{"formula": "hydroxylated monoclinic (-111) HfO₂ with surface densities of 2.3 × 10¹⁴ cm⁻² terminal OH, 2.3 × 10¹⁴ cm⁻² bridging OH and 2.3 × 10¹⁴ cm⁻² H₂O", "case": "O atom (bonded to H and C, and to Hf of the surface; donating an H bond to O) of intact adsorbed iPrOH, coverage 0.76 per nm²", "xc": "HSE06 ΔSCF on r²SCAN+rVV10 geometries", "remark": "not checked against measurements", "core-level O 1s binding-energy shift relative to O bonded to H and C in gaseous iPrOH [eV]": -0.45}